Compound, System, Method, Remark, Result
P4/nmm lanthanum copper oxysulfide (102) covered by P-4m2 AlInAs2(100) [zincblende (110)], -, r2SCAN+rVV10, -, work of separation W_sep 1.10 J/m^2; shortest nearest-neighbour distance across the interface 1.79 Å; interface dipole potential 1.25 eV
C2/c SrGa4O7(100) covered by C2/c lithium orthotantalate (001), -, r2SCAN+rVV10, -, work of separation W_sep 1.79 J/m^2; shortest nearest-neighbour distance across the interface 1.85 Å; interface dipole potential -1.44 eV
"Mg0.125Cd0.1875Zn0.6875O/Mg0.25Cd0.0625Zn0.6875O interface, coherently strained to (0001)-oriented Cd0.1875Zn0.8125O", -, HSE06 + spin-orbit coupling, -, band offset CBM(Mg0.25Cd0.0625Zn0.6875O) − CBM(Mg0.125Cd0.1875Zn0.6875O) 0.431 eV; theoretical bandgap of Mg0.125Cd0.1875Zn0.6875O 2.283 eV; theoretical bandgap of Mg0.25Cd0.0625Zn0.6875O 2.888 eV
I4/mmm Ba4As2O(101) covered by C2/c LSO(11-1), -, r2SCAN+rVV10, -, work of separation W_sep 1.32 J/m^2; shortest nearest-neighbour distance across the interface 2.44 Å; interface dipole potential 0.79 eV
R-3c Zr3O(0001) covered by I4/mmm indium(101), -, r2SCAN+rVV10, -, work of separation W_sep 3.11 J/m^2; shortest nearest-neighbour distance across the interface 3.11 Å; contact potential difference (CPD) -0.41 eV
Pm-3m ZrRu(100) covered by R-3m HgIn(01-12), -, r2SCAN+rVV10, -, work of separation W_sep 3.10 J/m^2; shortest nearest-neighbour distance across the interface 2.73 Å; contact potential difference (CPD) -0.04 eV
titanium digermanide/cadmium sulfide (0001) Schottky junction, -, r²SCAN, -, interfacial energy per unit area (γ_int) 0.23 J/m^2
P6/mmm YSi2(10-10) on F-43m SiC(110), -, r2SCAN+rVV10, -, shortest nearest-neighbour distance across the interface 1.84 Å; interface dipole potential -0.47 eV
hafnium trialuminide/aluminum arsenide (110) Schottky junction, -, r2SCAN with HSE06 band edges, this method failed its lab check, n-type Schottky barrier 0.88 eV; p-type Schottky barrier 1.12 eV
R-3m KPrTe2(10-14)/Pnma calcium scandate (001) interface, -, r2SCAN+rVV10 with HSE06 band edges, 4f levels left out, band offset VBM(KPrTe2) − VBM(CaSc2O4) 3.18 eV; band offset CBM(KPrTe2) − CBM(CaSc2O4) -0.42 eV
lutetium monosilicide/α-Ga2O3(0001) Schottky junction, -, r2SCAN with HSE06 band edges, this method failed its lab check, n-type Schottky barrier 0.15 eV; p-type Schottky barrier 4.47 eV
amorphous Be0.8Si0.2O1.2 deposited on silicon, -, r2SCAN with hybrid band edges, a learned potential made the glass; this method failed its lab check, conduction band offset (barrier for electrons) 2.344 eV; valence band offset (barrier for holes) 4.894 eV
I4/mmm indium(101) covered by Cmcm CaAg(001), -, r2SCAN+rVV10, -, work of separation W_sep 1.58 J/m^2; shortest nearest-neighbour distance across the interface 2.79 Å; contact potential difference (CPD) -0.79 eV
ruthenium aluminide (110)/rhenium diboride (11−20) interface, -, r2SCAN+rVV10, -, work of separation W_sep 5.25 J/m^2; Wad (capped at 2γ_metal) 5.25 J/m^2; contact angle (CA) 19 degrees; interfacial separation 1.90 Å
P63/mmc MoSe2(0001) on Pnnm RuP2(010), -, r2SCAN+rVV10 with HSE06 band edges, -, band offset VBM(MoSe2) − VBM(RuP2) 0.54 eV; band offset CBM(MoSe2) − CBM(RuP2) 0.89 eV
P-4m2 CdZnTe2(100) [zincblende (110)] covered by Fm-3m dirhodium phosphide (110), -, r2SCAN+rVV10, -, shortest nearest-neighbour distance across the interface 2.62 Å; interface dipole potential 0.38 eV
I4mm BST50(110) [perovskite (100)] covered by Fd-3m carbon(100), -, r2SCAN+rVV10, -, shortest nearest-neighbour distance across the interface 1.41 Å
sulfur replacing silicon at the interface between TiN(001) and Si(001), 1.35×10¹⁴ cm⁻², HSE, a lone dopant may differ; an idealized interface; the same calculation in r2SCAN failed its lab check, n-type SBH 0.71 eV; valence-band Schottky barrier 0.44 eV
R-3c gallium oxide (0001)/R-3c calcium carbonate (0001) interface, -, r2SCAN+rVV10 with HSE06 band edges, -, band offset VBM(Ga2O3) − VBM(CaCO3) -0.14 eV; band offset CBM(Ga2O3) − CBM(CaCO3) -2.63 eV
Ia-3 scandium oxide (110) with a Fm-3m lanthanum dihydride (110) overlayer, -, r2SCAN+rVV10 with HSE06 band edges, this method failed a lab check: a barrier's change between two metals on one substrate, n-type Schottky barrier 1.04 eV; p-type Schottky barrier 4.65 eV
"I-42d magnesium germanium phosphide (101) covered by I-42d copper aluminum diselenide (101), coincidence cell 2", -, r2SCAN+rVV10, -, smallest atom-to-atom distance between the two slabs 2.33 Å
"film of crystalline Ir3Mg on amorphous alumina, with 7 O/nm² at the interface", -, r2SCAN with HSE06 band edges, a learned potential made the glass; doubtful, p-type Schottky barrier 2.931 eV
lanthanum tristannide/H-terminated diamond(111) Schottky junction, -, r2SCAN with HSE06 band edges, this method failed its lab check, n-type Schottky barrier 4.61 eV; p-type Schottky barrier 0.69 eV
amorphous Hf0.7Ti0.3O1.45N0.36 on monolayer WSe2, -, r2SCAN with hybrid band edges, a learned potential made the glass; this method failed its lab check, conduction band offset (barrier for electrons) 0.679 eV; valence band offset (barrier for holes) 1.654 eV